Calculations on the Sr<sub>3</sub>Al<sub>2</sub>Ge<sub>2</sub> (0 1 0) surface (Immm, no. 71) (slab thickness = 9.6 Å) with r2SCAN meta-GGA yield a surface formation energy of 0.88 J/m2.
With EAM (force field), we obtain for the (11-20) surface of Ag3Cu2Al3 (R3m) (4.2 Å film) a surface formation energy of 1.24 J/m2.
With HSE06 hybrid DFT, we obtain for the (101) surface of VSn2 (I4/mcm) (6.2 Å film) (remark: doubtful: it includes the strain energy of another functional's geometry) a surface formation energy of 0.69 J/m2.
Calculations on the FeCo<sub>2</sub>Ni (1 1 0) surface (P4mm, no. 99) (slab thickness = 7.0 Å) with PET-OMat-S (machine-learned potential) yield a surface formation energy of 2.54 J/m2.
With HSE06 hybrid DFT, we obtain for the Mg<sub>4</sub>PdBi (0 0 1) surface (C2/c, no. 15) (slab thickness = 10.5 Å) (remark: doubtful: it includes the strain energy of another functional's geometry) a surface formation energy of 0.77 J/m2.
Calculations on the (11-20) facet of Ti<sub>2</sub>C (dititanium carbide) (P-3m1, no. 164) (slab thickness = 9.1 Å) with r2SCAN meta-GGA yield a surface formation energy of 2.78 J/m2.
With MACE-MPA-0 (machine-learned potential), we obtain for the (110) surface of PrAlGe (I41md) (4.4 Å film) a surface formation energy of 0.99 J/m2.
Calculations on the TaNiGe (0 0 1) surface (Pnma, no. 62) (slab thickness = 3.6 Å) with MACE-MPA-0 (machine-learned potential) yield a surface formation energy of 1.97 J/m2.